First-principles data

compound  symmetry  system  functional  remark  result
tetragonal HfTiRuCo  P4mm  -  PET-OMat-S (machine-learned potential)  without LO-TO splitting  highest zone-center phonon frequency 289 cm⁻¹
tetragonal Ba2Sr2Se3Te  I4/mmm  under 6 GPa  HSE06  -  theoretical band gap 2.30 eV